First-principles data

Within harmonic transition-state theory on r2SCAN+rVV10//rev-vdW-DF2, the reaction Mo(PhEt)2* → Mo(cyclo[C(CHCH3)CHCHCHCHCH])(PhEt)* + H* on Mo(110) precovered with 1.1 PhEt per nm² (1.75 nm² cell, PhEt: ethylbenzene) (remark: the same calculation in rev-vdW-DF2 missed its lab check on clean surfaces' barriers; any barrier to entering the layer is left out; may be too fast, as any rise to the separated fragments isn't counted) is found to have a log10 of the reactive sticking probability at 300 °C, assuming no blocking by the layer of 0.0.
the reaction Ir(MeCp)(cod)* → Ir(cyclo[C(CH2)CHCHCHCH])(cod)* + H* on Ir(111) precovered with 1.2 (MeCp) per nm² (1.61 nm² cell, cod: 1,5-cyclooctadiene) was studied in harmonic transition-state theory on rev-vdW-DF2 (remark: this method missed its lab check on clean surfaces' barriers; any barrier to entering the layer is left out; may be too fast, as any rise to the separated fragments isn't counted), where its log10 of the reactive sticking probability at 300 °C, assuming no blocking by the layer equals -2.1.
the reaction Rh(acac)(CO)2* → Rh(CH3C(O)CHC(CH2)O)(CO)2* + H* on Rh(111) precovered with 5.1 O per nm² (1.57 nm² cell, acac: acetylacetonate) was studied in harmonic transition-state theory on RPBE//rev-vdW-DF2 (remark: may be too fast, as any rise to the separated fragments isn't counted), where its log10 of the reactive sticking probability at 300 °C, assuming no blocking by the layer equals -13.7.
Within harmonic transition-state theory on RPBE//rev-vdW-DF2, the reaction Ru(EtCp)2* → Ru(cyclo[C(CHCH3)CHCHCHCH])(EtCp)* + H* on Ru(0001) precovered with 7.5 O per nm² (1.59 nm² cell) (remark: the barrier may be too high, as the path starts above the reactants' lowest state; any barrier to entering the layer is left out; may be too fast, as any rise to the separated fragments isn't counted) is found to have a log10 of the reactive sticking probability at 300 °C, assuming no blocking by the layer of -19.8.
Within harmonic transition-state theory on optB88-vdW//rev-vdW-DF2, H transfer to the surface (SiH3Cl* → SiH2Cl* + H*) on the Si-terminated (112) slab of tetragonal MoSi2 with a preadsorbed O layer of 12.1 atoms nm⁻² (1.24 nm² cell) (remark: the same calculation in rev-vdW-DF2 missed its lab check on clean surfaces' barriers; the layer has a lower arrangement that the search missed; the surface itself rearranges; may include a further rebuilding of the surface) is found to have a log10 of the reactive sticking probability at 300 °C, assuming no blocking by the layer of -9.6.